DFT results

diamond cubic silicon, substitutional carbon dopant paired with a monovacancy (C_Si–V_Si), charge +1, spin 1/2, about C3v symmetry, nucleus: Si with 4 Si at 2.35 to 2.36 Å, 6.16 Å from the atom with the most spin, mean of 3 alike by PBEsol on HSE06 geometries (remark: sensitive to the k-mesh; the isotropic part lacks core polarization) → Si-29 contact hyperfine constant -1.95 MHz, anisotropic ²⁹Si hyperfine constant b (A∥ = a + 2b) -1.47 MHz
4H-silicon carbide [P6_3mc], silicon-on-carbon antisite paired with interstitial hydrogen (Si_C–H_i), 4H polytype, charge 0, spin 1/2, on the hexagonal site of C, about Cs symmetry, nucleus: Si with 3 C at 1.85 to 1.88 Å and 1 Si at 2.19 Å, 3.81 Å from the atom with the most spin by DD-PBE0 on HSE06 geometries (remark: this charge is never the stable one; the isotropic part lacks core polarization) → Si-29 contact hyperfine constant -133 MHz, anisotropic ²⁹Si hyperfine constant b (A∥ = a + 2b) -22.7 MHz
beta-silicon nitride [P6_3/m], vacancy on the nitrogen sublattice paired with interstitial hydrogen (V_N–H_i), charge -1, spin 1/2, on the N site with 3 Si at a mean 1.74 Å, about C1 symmetry, nucleus: Si with 3 N at 1.79 to 1.82 Å, 2.79 Å from the atom with the most spin by HSE06 (remark: this charge is never the stable one; the isotropic part lacks core polarization) → Si-29 contact hyperfine constant 46.1 MHz, anisotropic ²⁹Si hyperfine constant b (A∥ = a + 2b) -11.6 MHz